Computed values

Q: What does r²SCAN+rVV10 give for a 6-atom Rh cluster on hydroxylated monoclinic HfO2(-111), with 2.3 terminal OH and 2.3 bridging OH per nm² (lowest heaped or upright form)?
A: The shortest Rh-Rh bond length in the cluster is 2.39 Å, the distance to the nearest surface O atom is 2.05 Å, the qB(cluster) is 0.04 e, the net Hirshfeld spin moment of the cluster is 2.1 μB and the E_adh (vs. isolated cluster at its as-adsorbed geometry, positive if bound) is 6.64 eV.